SOGGA gives the (110) surface of Hf4C3N (P4/mmm) (11.4 Å film) (remark: doubtful: it includes the strain energy of another functional's geometry) a surface energy of 1.95 J/m2.

vdW-DF2 predicts that a neutral Se vacancy (site 2 of 2) in orthorhombic ordered Mg0.5Cd0.5Se (Pmc21) (supercell size: 32 atoms, reference: pure elements) (remark: doubtful: it includes the strain energy of another functional's geometry) has a formation energy of 2.14 eV.

rVV10 predicts that a nanosheet of monoclinic SnZnS2 (Cm) (3 layers thick) (remark: doubtful) has an electron affinity of 4.51 eV.

DFT (r2SCAN) gives the tetragonal Ti2TaNi2Al5 (100) surface (P4/mbm) (film 17.2 angstroms in thickness) a mean distance to the nearest neighbour of 2.479 Å, a distance between the film's outermost nuclei of 16.53 Å and a shortest distance between two atoms of 2.281 Å.

DFT (PBEsol) gives the orthorhombic Fr4RbBr5 (100) surface (Immm) (film 10.2 angstroms in thickness) a surface energy of 0.17 J/m2.

DFT (PBEsol) gives monoclinic LaZr7Si4 (C2) (intermediate pair configuration) a density of states within about 0.4 eV of the Fermi level of 0.685 states/eV per atom and an interaction energy of the pair (negative for attraction) of -0.204 eV.

DFT (r2SCAN) predicts that orthorhombic In2AlSb3 (Pmmn) has a density of states within about 0.4 eV of the Fermi level of 0.315 states/eV per atom.

DFT (PBEsol) predicts that the tetragonal NbCo2Al3 (110) surface (P4/mmm) (film 8.0 angstroms in thickness) has a surface energy of 2.29 J/m2.